Computed values

optB88-vdW//rev-vdW-DF2 gives the dissociation of adsorbed CH3CH2I into adsorbed CH3CHI and H on C2H5-precovered Ru(0001) (4.9 C2H5 per nm²) (periodic surface cell of 1.02 square nanometres) (remark: the same calculation in rev-vdW-DF2 missed its lab check on clean surfaces' barriers; the layer has a lower arrangement that the search missed; the barrier may be too high, as the path starts above the reactants' lowest state; the layer rearranges into a higher form than its reference, and a lower one may exist; the search may have missed a lower arrangement of the layer; a reactant or product has no intact minimum) a barrier height from the adsorbed reactant to the transition state of 1.48 eV and an ETS relative to the gas-phase reactant of 0.58 eV.